Calculated properties

Q: What does harmonic transition-state theory on RPBE//rev-vdW-DF2 give for the reaction RhCp(CO)2* → RhCp(CO)* + CO* on Rh(211) precovered with 11.2 H per nm² (1.78 nm² cell) (remark: may be too fast, as any rise to the separated fragments isn't counted)?
A: The common logarithm of the reaction probability per surface collision from the gas phase at 300 °C, layer blocking not included is 0.0.

Task: estimate the harmonic transition-state theory on rev-vdW-DF2 result for the reaction Ir(C2H4)2(Cp)* → Ir(cyclo[CCHCHCHCH])(C2H4)2* + H* on Ir(111) precovered with 1.2 (Cp) per nm² (1.61 nm² cell) (remark: this method missed its lab check on clean surfaces' barriers; any barrier to entering the layer is left out; may be too fast, as any rise to the separated fragments isn't counted).
Answer: common logarithm of the reaction probability per surface collision from the gas phase at 300 °C, layer blocking not included -0.1

Q: What does harmonic transition-state theory on r²SCAN+rVV10//rev-vdW-DF2 give for the decomposition of SiH<sub>2</sub>Cl<sub>2</sub>* to SiH<sub>2</sub>Cl* + Cl* over silicon-terminated tetragonal WSi<sub>2</sub>(112) with preadsorbed oxygen (12.9 atoms/nm²) (1.24 nm² cell) (remark: the same calculation in rev-vdW-DF2 missed its lab check on clean surfaces' barriers; the barrier may be too high, as the path starts above the reactants' lowest state; the surface itself rearranges; the layer rearranges into a higher form than its reference, and a lower one may exist; may include a further rebuilding of the surface)?
A: The common logarithm of the reaction probability per surface collision from the gas phase at 300 °C, layer blocking not included is -20.9.

Q: What does harmonic transition-state theory on rev-vdW-DF2 give for RuH<sub>2</sub>(PF<sub>3</sub>)<sub>4</sub>(ads) → RuH<sub>2</sub>(PF<sub>3</sub>)<sub>3</sub>(ads) + PF<sub>3</sub>(ads) on the Al-terminated (100) surface of RuAl at a CH<sub>3</sub>CH(CH<sub>2</sub>)CH<sub>3</sub> precoverage of 1.9 nm⁻² (1.61 nm² cell) (remark: this method missed its lab check on clean surfaces' barriers; any barrier to entering the layer is left out; may be too fast, as any rise to the separated fragments isn't counted; further bonds break past the saddle)?
A: The common logarithm of the reaction probability per surface collision from the gas phase at 300 °C, layer blocking not included is -1.7.